First-principles data

orthorhombic Ni$_3$CuLa$_6$ in Amm2, No. 38 by r²SCAN => mean Ni–neighbor distance (8 nearest neighbors) 3.061 angstrom